PET-MAD-S 1.6 (machine-learned potential) run on CdHgZn2Te2Se2 (space group Pm) finished: isotropic aggregate V_S = 1.708 km/s, Debye temperature (elastic) = 186.1 K
HSE06 run on Mn4RhCo3 (space group I4/mmm), (100) surface, 6.1 Å film finished: computed electronic band gap = 0.0 eV
r²SCAN run on (11-20) MgCd4S2Te3 surface (space group R3m), 8.8 Å thick film finished: electron affinity (EA) = 3.9 eV
optB88-vdW run on (100) Ba4PI5 surface (space group C2/m), 10.1 Å thick film finished: ionization energy = 4.8 eV
HSE06 run on titanium aluminum oxide (Ti2AlO5) (space group Cmcm), (001) slab, 14.5 Å thick film finished: electronic density of states near the Fermi level (within about 0.2 eV) = 0.393 states/eV per atom
PBEsol run on hafnium zirconium nitride (Hf6ZrN7) (space group C2/m), substitutional sulfur impurity at the nitrogen site (site 3 of 4), site fraction 1/21 finished: electronic density of states near the Fermi level (within about 0.4 eV) = 0.313 states/eV per atom
r²SCAN run on BaSbGaS4 (space group P21/m), neutral S vacancy (site 3 of 3), 28-atom cell, from the pure elements (remark: doubtful: it includes the strain energy of another functional's geometry) finished: formation energy = 1.6 eV
PBEsol run on Au12In3Bi intermetallic (space group Amm2) finished: electronic density of states near the Fermi level (within about 0.4 eV) = 0.283 states/eV per atom